- ordered Mg0.2Hg0.8Se0.2Te0.8 (Imm2), (100) facet, 6.8 Å film: r2SCAN meta-GGA surface energy 0.2 J/m²
- Zn2Cl3Br (Pmm2), Se substituting for Cl (site 3 of 3), 1 in 12: LDA (VWN) net spin moment of the cell 1 μB, largest spin moment on one atom 0.466 μB
- AlSr (Cmcm), neutral O interstitial defect (O_i), 32-atom cell: rMS-RPBEl density of states within about 0.4 eV of the Fermi level 0.638 states/eV per atom
- Bi8Pd3Pt (R-3): HSE06 hybrid DFT density of states within about 0.4 eV of the Fermi level 0.349 states/eV per atom
- V2Gd2O7 (P-1), neutral Gd monovacancy (v_Gd) (site 1 of 2), 44-atom cell: DFT (PBEsol) (remark: not the ground state) mean outward shift of the defect site's first shell of neighbours 0.266 Å, largest shift of a host atom 0.812 Å
- Ir4Ba3Ge16 (Fmmm), Y substituting for Ba (Y_Ba) (18-fold site), 1 in 6: DFT (PBEsol) density of states within about 0.4 eV of the Fermi level 0.441 states/eV per atom
- scandium nickel borocarbide (I4/mmm), (100) facet, 6.7 Å film: vdW-DF3-opt2 calculated band gap 0.0 eV [experiment: bulk ScNi2B2C (I4/mmm): band gap 0 eV (a metal, no gap)]
- Co3V (R-3m), (0001) facet, 8.0 Å film: r2SCAN meta-GGA (remark: doubtful) net moment 0.6 μB per atom
- Cs2SnHg2Te4 (C2/m), (010) surface, 9.4 Å film: r2SCAN meta-GGA ionization potential 3.9 eV
- Si2CN4 (Aea2), Ir substituting for Si (Ir_Si), 25% Ir: MS-B86bl net spin moment of the cell 1 μB, largest spin moment on one atom 0.501 μB
- BiCo2O6 (P-31m), (11-20) facet, 9.7 Å film: HSE06 hybrid DFT (remark: doubtful) calculated band gap 0.4 eV
- V8NbHf3 (Cm), neutral H interstitial defect (H_i), 36-atom cell: r2SCAN meta-GGA largest shift of a host atom 0.283 Å
- Ir3Hf5 (P6_3/mcm), Au substituting for Ir (Au_Ir), 16.7% Au: HISS density of states within about 0.4 eV of the Fermi level 0.582 states/eV per atom
- Pd2Cu3AuPt2 (Fmmm): PET-OMAD-S (machine-learned potential) shear modulus (Hill average) 54.09 GPa, Young's modulus (Hill average) 148.1 GPa, highest zone-centre vibration of the computed cell 247.6 cm⁻¹, energy of mixing from Pt2AuCu5 and Pt2AuPd5 in the I4/mmm structure -1.000 meV/atom, Poisson's ratio (Hill average) 0.369, longitudinal speed of sound in a polycrystal 4.193 km/s
- ordered Li2BaCd2Si0.5Ge1.5 (Cm): r2SCAN meta-GGA density of states within about 0.4 eV of the Fermi level 0.226 states/eV per atom
- Ga4V2Hf (I4/mmm), (101) facet, 16.0 Å film: r2SCAN meta-GGA surface energy 1.6 J/m²